At the PET-OMAD-S (machine-learned potential) level, HfNiP (P-6m2) (ε_biax = +2.4% in the (0001) plane) shows a lowest optical phonon at the zone centre (negative if imaginary) of 127.7 cm⁻¹.
According to MACE-MPA-0 (machine-learned potential), BaHfO9Sn2Sr2 (P3m1) has a lowest optical phonon at the zone centre (negative if imaginary) of -115.6 cm⁻¹.
According to DFT (r2SCAN), Co2Sb2VW (P-4m2) has a lowest optical phonon at the zone centre (negative if imaginary) of -179.0 cm⁻¹.
According to DFT (r2SCAN), ordered Mg0.2Cd0.2Zn0.6Te (R3m) has a lowest optical phonon at the zone centre (negative if imaginary) of 24.16 cm⁻¹, a mean electronic relative permittivity of 7.101 and a long-wavelength refractive index (mean over directions) of 2.665.
According to DFT (LDA), Cd2HgS2Te (Imm2) (+3% biaxial strain in the (010) plane, other dimensions held) has a lowest optical phonon at the zone centre (negative if imaginary) of 33.81 cm⁻¹.
At the DFT-PBEsol level, BaLa2O6Sn (R3) shows a lowest optical phonon at the zone centre (negative if imaginary) of 82.41 cm⁻¹, a mean electronic relative permittivity of 4.409, a long-wavelength refractive index (mean over directions) of 2.100 and a birefringence (extraordinary less ordinary index) of -0.074.
According to DFT (r2SCAN), Cu2MgS4Si (Pmn21) (ε_biax = -2.4% in the (010) plane) has a lowest optical phonon at the zone centre (negative if imaginary) of 57.61 cm⁻¹, a mean electronic relative permittivity of 6.083 and a long-wavelength refractive index (mean over directions) of 2.466.
According to DFT-PBEsol, GeMgS4Zn (I-4) (uniaxially strained by +2.4% along [110], zero transverse strain) has a lowest optical phonon at the zone centre (negative if imaginary) of 101.2 cm⁻¹, a mean electronic relative permittivity of 5.719 and a long-wavelength refractive index (mean over directions) of 2.391.
According to DFT-PBEsol, ordered Ga0.5Al1.5PBi (R3m) (ε_biax = -0.75% in the (0001) plane) has a lowest optical phonon at the zone centre (negative if imaginary) of 24.69 cm⁻¹.
At the DFT (r2SCAN) level, Ta3FeRh2 (P4/mmm) shows a lowest optical phonon at the zone centre (negative if imaginary) of 68.30 cm⁻¹.
According to MACE-MPA-0 (machine-learned potential), Cu2GeTe4Zn (I-4) ((001) in-plane biaxial strain of -1.5%, no out-of-plane cell relaxation) has a lowest optical phonon at the zone centre (negative if imaginary) of 50.37 cm⁻¹.
According to DFT-PBEsol, CaCsP (P4/nmm) (external pressure of 8 GPa) has a lowest optical phonon at the zone centre (negative if imaginary) of 67.22 cm⁻¹.